{"formula": "amorphous Ga-Zn oxide (Ga:Zn = 1:5)", "case": "O atom (bonded to 2 Ga and 1 Zn; 3.64 Å from the defect) at an O vacancy with one H 2.3 Å away (charge -1; as H on metal; the missing O was bonded to 2 Ga and 1 Zn; the metals nearest to the vacant site are Ga at 1.6 Å, Ga at 1.8 Å, Zn at 2.5 Å, Zn at 2.9 Å and Zn at 3.3 Å)", "xc": "LAK on r2SCAN geometries", "remark": "such values missed their lab check; a learned potential made the glass; metals trap two of the electrons, and in HSE06 such forms are almost never as stable as charge +1", "¹⁷O quadrupole coupling constant (C_Q) [MHz]": 4.77}
{"formula": "amorphous InGaZnO_x (In/Ga/Zn molar ratio 1/3/6)", "case": "Zn atom (bonded to 4 O; 3.13 Å from the defect) at interstitial H (charge -1; as a hydroxyl; nearest metals Zn at 2.4 Å, Zn at 2.4 Å, Ga at 2.6 Å, In at 2.7 Å and Ga at 3.0 Å)", "xc": "DFT (r2SCAN)", "remark": "such values missed their lab check; a learned potential made the glass; metals trap two of the electrons, and in HSE06 such forms are almost never as stable as charge +1; includes a lasting rearrangement of the glass", "⁶⁷Zn quadrupole coupling C_Q (eQV_zz/h) [MHz]": 17.5, "asymmetry parameter of the nuclear quadrupole interaction": 0.79}
{"formula": "monoclinic HfO2", "case": "substitutional barium impurity at the hafnium site paired with a substitutional titanium impurity at the hafnium site (Ba_Hf–Ti_Hf), charge -2, atom: Ba with 8 O at 2.38 to 3.26 Å, part of the defect", "xc": "r2SCAN ΔSCF", "remark": "such values missed their lab check, which had only other elements", "Ba 3d core-level shift with respect to Ba_Hf in the -2 charge state [eV]": 0.40, "Ba 3d initial-state CLS vs. Ba_Hf (q = -2) [eV]": 0.41, "final-state screening term in ΔE_B(Ba 3d) relative to Ba_Hf(q = -2) [eV]": -0.01}
{"formula": "gas-phase oxidative addition Rh(EtCp) + HI → RhH(EtCp)I", "xc": "PBE0-D3(BJ)//ωB97X-D3(BJ)", "remark": "the same calculation in ωB97M-V missed its lab check on activation energies", "ΔH‡ (298 K, triplet path, vs. separated reactants) [kJ/mol]": -74.0}